Cr monomer at a close-packed step on W(110) / transition-state theory on r2SCAN+rVV10 (remark: this method missed its lab check on barriers; functionals disagree on its spin; the slab's magnetism may be an artefact) / adatom jump rate per path on the terrace at 25 °C 370000 s⁻¹ / adatom jump rate per path on the terrace at 100 °C 8.9e+06 s⁻¹ / adatom jump rate per path on the terrace at 250 °C 3.4e+08 s⁻¹ / adatom jump rate per path on the terrace at 400 °C 2.5e+09 s⁻¹
wet-etch step in which aqueous HF$_{2}$⁻ breaks the Ge-Si bond of the SiGe cluster model GeH$_{2}$F-SiH$_{3}$, 1 M etchant, 3 more waters treated explicitly, associative channel / DLPNO-CCSD(T)/CBS//B3LYP-D4 plus ωB97M-V/SMD solvation (remark: this method missed its lab check) / ΔG of the reactant complex vs. separated reactants (25 °C) 18.6 kJ/mol / free-energy difference at 25 °C (first intermediate, an adduct, minus separated reactants) 23.6 kJ/mol / ΔG of the second intermediate vs. separated reactants (bond broken, new group bound to the center, 25 °C) 162.9 kJ/mol / ΔG(separated reactants → product complex) at 25 °C -4.6 kJ/mol
initially bare Ta(110), after adsorbing 26.1 O per nm², 0.92 nm² cell / r2SCAN+rVV10 (remark: a rebuilt layer, which a real surface needn't reach; from a provisional projection) / ICOHP_avg before modification (unbroken backbonds to Ta neighbors, lifted surface Ta coordinated to 5 added O) -2.39 eV / avg. ICOHP, intact back bonds to Ta (modified surface, lifted surface Ta bonded to 5 added O) -0.23 eV
gas-phase dissociative ionization e⁻ + TiPh(OMe)3 → Ti(OMe)3 + Ph⁺ + 2 e⁻ / r2SCAN-D4//ωB97X-D3(BJ) (remark: not checked against measurements) / thermodynamic threshold energy at 0 K 11.09 eV
half-monolayer (2×1) phase of O in triply coordinated sites on Mo(110), C atom (bonded to 3 H and N; one of 8 alike) of intact adsorbed Hf(NMe2)4, surface coverage 0.89 nm⁻² / r2SCAN ΔSCF on r2SCAN+rVV10 geometries (remark: not checked against measurements; partly dissociated, with a bond stretched by over 18%; at best metastable, as a reacted form is lower; the hole is probably overscreened in this small cell; a charge-transfer final state, so the main line may lie higher) / core-level C 1s binding-energy shift (relative to C bonded to 3 H and N in gaseous Hf(NMe2)4, a mean over 8 such atoms, after adding the adsorbate-free surface's work function) 0.37 eV / final-state (screening) part of the C 1s shift (relative to C bonded to 3 H and N in gaseous Hf(NMe2)4, a mean over 8 such atoms, after adding the adsorbate-free surface's work function) -1.05 eV
gas-phase ligand exchange NiCl2 + Si(CH3)3(N(CH3)2) → Ni(N(CH3)2)Cl + SiCl(CH3)3 / PW6B95-D3(BJ)//ωB97X-D3(BJ) (remark: not checked against measurements) / reaction enthalpy ΔH$_{r}$ (298 K) -4.1 kJ/mol
aqueous conversion of [Au(C2H4NO2)2]⁺ (square planar, singlet, ligand bound by 2 amine N and 2 carboxyl O) to [Au(C2H4NO2)(C2H5NO2)(OH)]⁺ (square planar, singlet, ligand bound by 2 amine N and 1 carboxyl O, protonated at carboxyl O), balanced by liquid water; ligand, in any protonation state: glycinate / r2SCAN-D4/SMD//B3LYP-D4 with no outer waters (remark: not checked against measurements) / ΔG⦵ at 25 °C 28.0 kJ/mol
amorphous 1:4:1 indium-gallium-zinc oxide, O atom (bonded to 1 In and 2 Ga; 3.43 Å from the defect) at an O vacancy holding one H (charge -1; as H on metal; the missing O was bonded to 1 In, 1 Ga and 2 Zn; nearest metals Zn at 1.9 Å, Zn at 2.0 Å, Ga at 2.2 Å, In at 2.2 Å and Ga at 3.4 Å) / r²SCAN (remark: such values missed their lab check; a learned potential made the glass; metals trap two of the electrons, and in HSE06 such forms are almost never as stable as charge +1; includes a lasting rearrangement of the glass) / C_Q(¹⁷O) 5.07 MHz / asymmetry parameter η of the electric field gradient tensor 0.32
amorphous ternary oxide containing indium and gallium in a mole ratio of 1 to 2, In atom (bonded to 5 O at 2.11 to 2.31 Å), quenched, defect-free, sample ID 6 / HSE06 on r2SCAN geometries (remark: such values missed their lab check, which had only other elements; a learned potential made the glass) / ¹¹⁵In NQCC (C_Q) 354 MHz
wurtzite AlN [P63mc], Y on Al's site next to Zr on Al's site, charge 0, spin 1/2, about Cs symmetry, nucleus: N with 3 Al at 1.88 to 1.90 Å, 1 Zr at 2.15 Å and 1 Y at 2.93 Å, 2.15 Å from the atom with the most spin / r2SCAN on HSE06 geometries (remark: in a test radical the isotropic part was over 25% off the all-electron value) / isotropic ¹⁴N hfcc 1.40 MHz / ¹⁴N anisotropic hyperfine constant b (A∥ = a + 2b) 2.21 MHz
zirconium disilicide [Cmcm, no. 63], Ir diffusion via vacancies, on Si's site, paired with a Si vacancy, axes c < a < b / optB86b-vdW on r2SCAN geometries (remark: not checked against measurements; activation energies built on it missed their lab check) / migration barrier E$_{m}$ (∥ [001]) 1.50 eV / upper bound on E$_{m}$ for in-plane migration in (010) 1.53 eV / upper bound on the 3D migration barrier 1.91 eV / E$_{saddle}$,max (solute hops) − E$_{min}$ (solute–vacancy pair) 1.50 eV
bare rutile SnO2(110), ordered monolayer of the amine C4H11N (R-NH2 → RNH2*, R = butyl), 2.33 molecules per nm², 1 per cell / rev-vdW-DF2 (remark: this kind of calculation missed its lab check; sensitive to the slab's thickness; such tilts were far too large) / polar angle of the tail axis measured from the substrate normal 63 °
amorphous Al2O3 on amorphous SiO2, O vacancy (charge +2; 3.1 Å into the amorphous SiO2 from the interface; nearest its centre are Si at 2.3 Å, O at 2.5 Å and O at 2.6 Å) in a stack / PBEsol on HSE06 geometries (remark: atoms' shifts narrowly missed their lab check; one small model of the interface; atoms move off their sites) / defect-induced Si 2p core-level binding-energy shift without final-state effects, for an individual atom 2.3 Å from the defect centre 1.75 eV / defect-induced O 1s core-level binding-energy shift without final-state effects, for an individual atom 2.5 Å from the defect centre 1.65 eV / defect-induced O 1s core-level binding-energy shift without final-state effects, for an individual atom 2.6 Å from the defect centre 0.86 eV / defect-induced initial-state O 1s binding-energy shift for one atom 2.7 Å from the defect center (3rd highest value among 3 site types at that distance) 0.75 eV / initial-state contribution to the defect-induced O 1s binding-energy shift ΔE$_{B}$ of an individual atom 2.7 Å from the defect center (algebraically 2nd highest of 3 distinct shifts at that distance) 0.92 eV / initial-state O 1s core-electron binding energy shift (ΔCEBE) induced by the defect on one atom lying 2.7 Å from its centre, the highest in value of 3 classes at that radius 1.41 eV
N dopant at the O site of amorphous Ga-Zn-O with cation ratio Ga:Zn = 2:1, on a threefold O site with Ga (1.82, 1.95 Å) and Zn (1.98 Å) neighbors in the defect-free host, Fermi energy at the conduction band edge, with respect to ½N$_{2}$ and ½O$_{2}$ / r²SCAN (remark: a learned potential made the glass; not checked against measurements, and a related check on crystals missed; a single hole may be bound too weakly; one site in one model) / formation energy in charge state 0 4.24 eV
aqueous reaction H2O2 + [Si(OH)3(OB(OH)3)]⁻ → Si(OH)3(OOH) + [B(OH)4]⁻, 1 mol dm⁻³ in pure water, undissociated forms, no explicit solvent / ωB97M-V/C-PCM//B3LYP-D4 (remark: checked against only a few measurements; continuum solvation is poor at so high a charge) / free-energy change ΔG from reactants to products at 25 °C 42.5 kJ/mol
monoclinic zirconium dioxide, Pd$_{\mathrm{Zr}}$ defect, net magnetization 0 μB (q = -2), 1 μB (q = -3) / r²SCAN (remark: this method missed its lab check) / (-2/-3) thermodynamic transition level above the valence band edge 3.50 eV / (-2/-3) thermodynamic transition level below the conduction band edge 0.66 eV
cleavage reaction N$_{2}$H$_{4}$(a) → 2 NH$_{2}$(a) on the CH$_{3}$-covered Ru(0001) facet (5.9 CH$_{3}$ per square nanometre), 1.02 nm² surface supercell / rev-vdW-DF2 (remark: this method missed its lab check on clean surfaces' barriers) / E$_{TS}$ − E$_{IS}$, with the adsorbed reactant as initial state 0.28 eV / reverse activation energy relative to the separately adsorbed products 1.89 eV / transition-state destabilization relative to the clean surface, both energies referenced to the gas (positive = less stable) 0.44 eV
the reaction Rh(MeCp)(chd)* → Rh(cyclo[CH2CHCHCHCHCH])(MeCp)* + H* on Rh(211) precovered with 7.9 NH per nm², 1.78 nm² cell, chd: 1,3-cyclohexadiene / harmonic transition-state theory on RPBE//rev-vdW-DF2 (remark: the barrier may be too low, as DFT didn't follow the whole path; may be too fast, as any rise to the separated fragments isn't counted; the reactant is unbound in this method, so this means little) / decadic logarithm of the forward rate coefficient in s⁻¹ at 200 °C -33.9 / decadic logarithm of the forward rate coefficient in s⁻¹ at 300 °C -26.2 / decadic logarithm of the forward rate coefficient in s⁻¹ at 400 °C -20.8
Li and Sc co-doped wurtzite ZnO (4.17% and 4.17% of cation sites, respectively), zero stress, one Zn$_{44}$Li$_{2}$Sc$_{2}$O$_{48}$ SQS supercell, best unconstrained minimum-energy path found for switching 48 f.u. / LDA (remark: not checked against measurements) / activation barrier for ferroelectric switching 61.8 meV per formula unit
amorphous In-Ga oxide (In:Ga = 3:1), Ga atom (bonded to 5 O; 3.25 Å from the defect) at interstitial H (charge -1; as H on metal; nearest metals In at 1.9 Å, In at 1.9 Å, In at 2.4 Å, In at 3.1 Å and In at 3.2 Å) / HSE06 on r2SCAN geometries (remark: such values missed their lab check; a learned potential made the glass; usually not the lowest form at this charge) / C_Q (e²qQ/h) of ⁷¹Ga -14.3 MHz
Si$_{3}$H$_{8}$* → SiH$_{3}$SiHSiH$_{3}$* + H* on Si-terminated C54-TiSi$_{2}$(111) with 15.4 F/nm² preadsorbed, 1.36 nm² surface supercell / harmonic transition-state theory on RPBE//rev-vdW-DF2 (remark: the surface itself rearranges; the layer rearranges into a lower form than its reference; an adsorbed state may be short-lived; it may split as it lands; the layer has a lower arrangement that the search missed; counts from the reactant's rearranged layer; the top may be too high, as its layer is in a higher form than the reactant's; may include a further rebuilding of the surface; the reactant is unbound in this method, so this means little) / decadic logarithm of the forward rate coefficient in s⁻¹ at 200 °C -18.6 / decadic logarithm of the forward rate coefficient in s⁻¹ at 300 °C -13.3 / decadic logarithm of the forward rate coefficient in s⁻¹ at 400 °C -9.5
surface reaction Ni(PF$_{3}$)$_{3}$_ads → Ni(PF$_{3}$)$_{2}$_ads + PF$_{3}$_ads on Ni$_{2}$Al$_{3}$(10$\bar{1}$1), Al termination / rev-vdW-DF2 (remark: this method puts whole depositions too far uphill; an adsorbate has partly split) / reaction energy with each species adsorbed separately -2.00 eV
amorphous 2:1:1 indium-gallium-zinc oxide, 11 O atoms (those within 4 Å of the defect) at an O vacancy (charge 0; the missing O was bonded to 1 In and 2 Ga; nearest metals Ga at 1.1 Å, Ga at 1.7 Å, In at 2.6 Å, In at 3.0 Å and Zn at 3.3 Å) / r²SCAN (remark: not checked against measurements; a learned potential made the glass) / mean initial-state ΔE$_{B}$(O 1s) relative to the same atoms with no defect 0.01 eV
HfB2 [P6/mmm], C trapped at a vacancy of B / r²SCAN (remark: not checked against measurements) / log₁₀(N$_{vac}$/N$_{host}$) for a trapped C fraction of 0.5 at T = 100 °C -83.1 / log₁₀(N$_{vac}$/N$_{host}$) for a trapped C fraction of 0.5 at T = 400 °C -46.2 / log₁₀(N$_{vac}$/N$_{host}$) for a trapped C fraction of 0.5 at T = 800 °C -29.1
monoclinic HfO$_{2}$(001) slab supported on non-crystalline SiO$_{2}$, O atom (bonded to 1 Si at 1.62 Å and 2 Hf at 2.08 to 2.48 Å; 2.8 Å from the defect's centre; 0.2 Å into the monoclinic HfO2 from the interface) at an O vacancy (charge 0; 0.6 Å into the amorphous SiO2 from the interface) in a stack / HSE06 (remark: one small model of the interface) / oxygen partial atomic charge (IAO scheme, ground state) -0.87 e
gas-phase dissociative ionization e⁻ + W(CO)$_{5}$(thf) → W(CO)$_{5}$ + THF⁺ + 2 e⁻, thf: tetrahydrofuran / B2GP-PLYP-D3(BJ)//ωB97X-D3(BJ) (remark: not checked against measurements) / thermodynamic threshold energy at 0 K 10.77 eV
rhombohedral BTO [R3m, no. 160], Pd$_{\mathrm{i}}$ defect, Δμ$_{i}$ = 0 for all elements, relative to the elemental phases / rev-vdW-DF2 with HSE06 band edges (remark: a lower state may be missing; not checked against measurements) / formation energy (E$_{F}$ = E$_{g}$/2) 3.71 eV / most stable charge state with the Fermi level at midgap 2 e
surface reaction cyclo[CCCH$_{2}$CH$_{2}$CH(O)CCHCH](a) → CHCHCCH(O)CH$_{2}$CH$_{2}$CC(a) on the Ir(100) facet / r2SCAN+rVV10//rev-vdW-DF2 (remark: not checked against measurements) / reaction energy with each species adsorbed separately -1.03 eV
(2×1) Si(001) at zero adsorbate coverage, reaction B(CH3)3(g) → B(CH3)2* + CH3* (dissociative adsorption; the two halves go to the two atoms of one dimer) at whichever two nearby dimer atoms give the lowest path (bare Si and bare Si), 2.36 nm² surface cell / transition-state theory on HSE06-D3(BJ)//r2SCAN+rVV10 (remark: r2SCAN+rVV10 missed its lab check on barriers) / lg(k/s⁻¹) for passage over the barrier from the adsorbed state at 800 °C 11.2 / lg(k/s⁻¹) for passage over the barrier from the adsorbed state at 1000 °C 11.3
Pb on N's site in free-standing monolayer h-BN / r2SCAN+rVV10+SOC (remark: such values missed their lab check) / (+2/+1) thermodynamic transition level above the valence band edge -1.73 eV / position of the +2/+1 defect transition level relative to E$_{vac}$ -7.77 eV / (+1/0) thermodynamic transition level above the valence band edge 1.16 eV / position of the +1/0 defect transition level relative to E$_{vac}$ -4.89 eV / (0/-1) thermodynamic transition level above the valence band edge 3.54 eV / position of the 0/-1 defect transition level relative to E$_{vac}$ -2.50 eV
freestanding (010)-oriented HfO$_{2}$ thin film 6 cation layers thick, cut from the ferroelectric orthorhombic Pca2_1 phase, polar axis c, 2×1 cell, bare, doped with 1 La for Hf and 1 interstitial H per 53 Å² cell, dopants in the middle layers / r2SCAN+rVV10 (remark: not checked against measurements; its sign can depend on which middle layer the dopants took) / doping-induced change in the vacuum-level step (face with the higher undoped vacuum level minus face with the lower) -0.71 eV
Si-O bond-breaking step in wet etching of Ti silicate by aqueous HF plus H$_{3}$O⁺ (cluster model SiF$_{3}$-OTi(OH)$_{3}$), 3 more waters included explicitly, 1 mol dm⁻³ etchant with its components already associated, proceeds associatively / PBE0-D3(BJ)/SMD//B3LYP-D4 (remark: this method missed its lab check; includes the metal's uptake of water; the metal may hold too few waters; forms with a further bridge, which can be much lower, were left out) / ΔG(separated reactants → product complex) at 25 °C -4.3 kJ/mol